Crystal & Symmetry & Case & Method & P-wave modulus M as provided to AMSET [GPa] \\
\hline
BaAlSiH & #156 & - & strained cells' stresses (r2SCAN) & 109 \\
Cu$_{2}$ZnSiS$_{4}$ & #31 & temperature: 300, bands: hse06, carriers: holes, doping: 19 & strained cells' stresses (r2SCAN) & 138 \\
ZnBeS2 & I-42d & temperature: 300, bands: hse06, carriers: holes, doping: 19 & strained cells' stresses (r2SCAN) & 154 \\
Pb$_{4}$ZrTi$_{3}$O$_{12}$ & #107 & temperature: 300, bands: hse06, carriers: holes, doping: 19 & strained cells' stresses (r2SCAN) & 139 \\